{"formula": "Li2Be2SiS5", "sg": "P1, no. 1", "xc": "HSE06", "net magnetization [μ_B/atom]": 0.00}
{"formula": "ScZr3C3O", "sg": "P4/mmm, no. 123", "xc": "r²SCAN", "net magnetization [μ_B/atom]": 0.00}
{"formula": "(NF3)(CF4)", "sg": "Pc, no. 7", "xc": "HSE06+D3", "net magnetization [μ_B/atom]": 0.00}
{"formula": "Sn5Te3SeS", "sg": "R3m", "xc": "r²SCAN+rVV10", "net magnetization [μ_B/atom]": 0.00}
{"formula": "CsDySb2TeSe4", "sg": "Pnma", "xc": "r²SCAN+rVV10", "remark": "4f moments left out", "net magnetization [μ_B/atom]": 0.00}
{"formula": "Sm12Ni27Sb20", "sg": "P-6, no. 174", "xc": "r²SCAN+rVV10", "remark": "4f moments left out", "net magnetization [μ_B/atom]": 0.00}
{"formula": "CuBeSe2", "sg": "I-42d", "xc": "r²SCAN", "remark": "the magnetic order is undecided", "net magnetization [μ_B/atom]": 0.07}
{"formula": "SrLa2B15H2", "sg": "I4/mmm", "xc": "PBEsol", "net magnetization [μ_B/atom]": 0.00}
{"formula": "VNiH3", "sg": "Cmcm, no. 63", "xc": "r²SCAN", "net magnetization [μ_B/atom]": 0.00}
{"formula": "L21 MgNi2Sb", "xc": "r²SCAN", "net magnetization [μ_B/atom]": 0.00}
{"formula": "Tc4Os4CN", "sg": "P-6m2", "xc": "r²SCAN", "net magnetization [μ_B/atom]": 0.00}
{"formula": "LiAl2C2", "sg": "P-3m1, no. 164", "xc": "PBEsol", "net magnetization [μ_B/atom]": 0.00}
{"formula": "Au3Ge2Si3P6", "sg": "I-43m, no. 217", "xc": "r²SCAN", "net magnetization [μ_B/atom]": 0.00}
{"formula": "Ba3Y2O6", "sg": "I4/mmm, no. 139", "xc": "r²SCAN", "net magnetization [μ_B/atom]": 0.00}
{"formula": "TiC8", "sg": "P6/mmm, no. 191", "xc": "r²SCAN", "net magnetization [μ_B/atom]": 0.00}
{"formula": "ZnSi3ON4", "sg": "Cc, no. 9", "xc": "r²SCAN", "net magnetization [μ_B/atom]": 0.00}
{"formula": "Fe5Ir3", "sg": "Cmmm", "xc": "r²SCAN", "net magnetization [μ_B/atom]": 2.31}
{"formula": "CaSn5", "sg": "P-3m1, no. 164", "xc": "r²SCAN", "net magnetization [μ_B/atom]": 0.00}
{"formula": "Ir3AlGe3", "sg": "P41212", "xc": "r²SCAN", "net magnetization [μ_B/atom]": 0.00}
{"formula": "trifluorosulfonium tetrafluoroborate", "sg": "Cmc2_1, no. 36", "xc": "r²SCAN+rVV10", "net magnetization [μ_B/atom]": 0.00}
{"formula": "Na2Li4GeSbS2", "sg": "I-4m2", "xc": "vdW-DF3-opt2", "net magnetization [μ_B/atom]": 0.00}
{"formula": "SrGa2P2", "sg": "R-3m, no. 166", "xc": "r²SCAN", "net magnetization [μ_B/atom]": 0.00}
{"formula": "Mn2Al2HfON4", "sg": "R-3m, no. 166", "xc": "r²SCAN", "net magnetization [μ_B/atom]": 0.00}
{"formula": "K2UO4", "sg": "I4/mmm", "xc": "HSE06", "net magnetization [μ_B/atom]": 0.00}
{"formula": "ZrNb2O", "sg": "P4/nmm, no. 129", "xc": "r²SCAN", "net magnetization [μ_B/atom]": 0.00}
{"formula": "ordered Cd0.5Zn0.5Te0.5Se0.5", "sg": "R3m, no. 160", "xc": "HSE06+D3", "net magnetization [μ_B/atom]": 0.00}
{"formula": "RbMnZrF7", "sg": "Cmcm", "xc": "r²SCAN+U+rVV10", "remark": "the magnetic order is undecided", "net magnetization [μ_B/atom]": 0.00}
{"formula": "ordered Hf0.5Ti0.5Nb", "sg": "F-43m, no. 216", "xc": "PBEsol", "net magnetization [μ_B/atom]": 0.00}
{"formula": "Ba2Y9P8", "sg": "P-3m1, no. 164", "xc": "r²SCAN+rVV10", "remark": "the magnetic order is undecided", "net magnetization [μ_B/atom]": 0.03}
{"formula": "Cu3TaO4", "sg": "I23, no. 197", "xc": "r²SCAN+U", "net magnetization [μ_B/atom]": 0.00}
{"formula": "MgSc2AlZr2N6", "sg": "C2/m, no. 12", "xc": "r²SCAN", "net magnetization [μ_B/atom]": 0.00}
{"formula": "Y2O2(O2)", "sg": "C2/m, no. 12", "xc": "r²SCAN", "net magnetization [μ_B/atom]": 0.00}